Computed values

When ordered MoGe0.5Si1.5 in Amm2, no. 38 is calculated with LDA, the D(E) averaged from about 0.2 eV below to about 0.2 eV above EF is 0.101 states/eV per atom.
When NbVN in P31m is calculated with r²SCAN+rVV10, the D(E) averaged from about 0.2 eV below to about 0.2 eV above EF is 0.425 states/eV per atom.
We ran rev-vdW-DF2 on ZrAuCuIn in F-43m, no. 216 and found that its D(E) averaged from about 0.2 eV below to about 0.2 eV above EF is 0.366 states/eV per atom and its Fermi-surface average of vF is 6.389 10⁵ m/s.
We ran r²SCAN+rVV10 on TiCu2Al in P4/mmm, no. 123 and found that its D(E) averaged from about 0.2 eV below to about 0.2 eV above EF is 0.759 states/eV per atom and its Fermi-surface average of vF is 3.536 10⁵ m/s.